Simulation summary

Compound & Case & Functional & Remark & (+1/0) charge transition level above the a-Si3N4 VBM [eV] \\
\hline
extra N atom at an interstitial site near the SiO2/Si3N4 interface & host a-SiO2, depth from interface 1: 1.7 Å, bonded neighbors: 3 Si at q = +1, 2 Si at q = -3 & r2SCAN & one site in one model; one charge is only metastable; a lower electronic state wasn't relaxed; includes a wider rearrangement of the stack; the defect moves or rebonds away from this site; not converged with the cell's size; the same calculation in HSE06 missed its lab check & -0.42 \\